Calculated properties

Formula; Symmetry; System; Method; Remark; Result
SrTlPb; P63/mmc; -; r²SCAN, for the best-conducting or the mean polarisation; -; lowest plasmon excitation energy (polarization-averaged or polarized along the best-conducting direction) 10.17 eV
CaZnGa; No. 187; -; r²SCAN, for the best-conducting or the mean polarisation; above a zero of ε1 at 2.59 eV that is too damped to count; lowest plasmon excitation energy (polarization-averaged or polarized along the best-conducting direction) 5.11 eV
Y₅Ga₃; No. 12; -; r²SCAN, for the best-conducting or the mean polarisation; above a zero of ε1 at 0.46 eV that is too damped to count; lowest plasmon excitation energy (polarization-averaged or polarized along the best-conducting direction) 13.23 eV
Hg₄ZrCl₅; No. 38; wavelength: 633, thickness: 10; r²SCAN+rVV10, for the best-conducting or the mean polarisation; -; "lowest plasmon excitation energy (polarization-averaged or polarized along the best-conducting direction) 3.20 eV; interband onset energy (interband ε₂ = 1, best-conducting or average polarisation) 0.73 eV"
SrY₄Se₅; No. 166; -; r²SCAN+rVV10, for the best-conducting or the mean polarisation; -; lowest plasmon excitation energy (polarization-averaged or polarized along the best-conducting direction) 2.43 eV
ScTiN₂; No. 166; -; r²SCAN, for the best-conducting or the mean polarisation; -; lowest plasmon excitation energy (polarization-averaged or polarized along the best-conducting direction) 1.98 eV
SrCu2In; R-3m; -; r²SCAN, for the best-conducting or the mean polarisation; above a zero of ε1 at 3.13 eV that is too damped to count; lowest plasmon excitation energy (polarization-averaged or polarized along the best-conducting direction) 10.79 eV
ThGeSe; I4/mmm; wavelength: 633, thickness: 10; r²SCAN+rVV10, for the best-conducting or the mean polarisation; -; lowest plasmon excitation energy (polarization-averaged or polarized along the best-conducting direction) 17.29 eV
B2 ScCu; Pm-3m; wavelength: 555, thickness: 10; PBEsol, for the best-conducting or the mean polarisation; above a zero of ε1 at 2.34 eV that is too damped to count; lowest plasmon excitation energy (polarization-averaged or polarized along the best-conducting direction) 12.64 eV
Li2Ti2CO2; R-3m; -; r²SCAN+rVV10, for the best-conducting or the mean polarisation; -; lowest plasmon excitation energy (polarization-averaged or polarized along the best-conducting direction) 6.49 eV
ZrRuB₃; No. 63; wavelength: 450, thickness: 10; PBEsol, for the best-conducting or the mean polarisation; -; lowest plasmon excitation energy (polarization-averaged or polarized along the best-conducting direction) 21.81 eV
In3TaF6; P-31m; -; r²SCAN+rVV10, for the best-conducting or the mean polarisation; -; lowest plasmon excitation energy (polarization-averaged or polarized along the best-conducting direction) 5.32 eV
Pt3CuAl8; I4/mmm; wavelength: 532, thickness: 10; r²SCAN, for the best-conducting or the mean polarisation; -; lowest plasmon excitation energy (polarization-averaged or polarized along the best-conducting direction) 2.95 eV
Li3Cu4S4; P2/m; -; r²SCAN+rVV10, for the best-conducting or the mean polarisation; -; lowest plasmon excitation energy (polarization-averaged or polarized along the best-conducting direction) 1.65 eV
Lu₅PtTe₄; No. 166; -; r²SCAN+rVV10, for the best-conducting or the mean polarisation; -; lowest plasmon excitation energy (polarization-averaged or polarized along the best-conducting direction) 16.73 eV
MgCu₂Al; No. 156; -; r²SCAN, for the best-conducting or the mean polarisation; -; lowest plasmon excitation energy (polarization-averaged or polarized along the best-conducting direction) 14.64 eV
CaNiSi2; Cmcm; -; r²SCAN, for the best-conducting or the mean polarisation; -; lowest plasmon excitation energy (polarization-averaged or polarized along the best-conducting direction) 16.01 eV
ZrPtAl; No. 62; -; r²SCAN, for the best-conducting or the mean polarisation; -; lowest plasmon excitation energy (polarization-averaged or polarized along the best-conducting direction) 16.61 eV
AcTeSe; No. 100; -; r²SCAN+rVV10, for the best-conducting or the mean polarisation; above a zero of ε1 at 0.25 eV that is too damped to count; lowest plasmon excitation energy (polarization-averaged or polarized along the best-conducting direction) 2.40 eV
PdPb; No. 221; wavelength: 633, thickness: 10; PBEsol, for the best-conducting or the mean polarisation; above a zero of ε1 at 2.65 eV that is too damped to count; lowest plasmon excitation energy (polarization-averaged or polarized along the best-conducting direction) 10.66 eV
HfWSi; No. 62; -; r²SCAN, for the best-conducting or the mean polarisation; above a zero of ε1 at 1.45 eV that is too damped to count; lowest plasmon excitation energy (polarization-averaged or polarized along the best-conducting direction) 21.52 eV
Mg₂PdHg; No. 225; -; r²SCAN, for the best-conducting or the mean polarisation; -; lowest plasmon excitation energy (polarization-averaged or polarized along the best-conducting direction) 8.02 eV
Ca₄Pt₃; No. 123; -; r²SCAN, for the best-conducting or the mean polarisation; -; lowest plasmon excitation energy (polarization-averaged or polarized along the best-conducting direction) 10.31 eV
Li₇Lu₂Ir₃; No. 123; wavelength: 633, thickness: 10; PBEsol, for the best-conducting or the mean polarisation; above a zero of ε1 at 4.28 eV that is too damped to count; lowest plasmon excitation energy (polarization-averaged or polarized along the best-conducting direction) 11.04 eV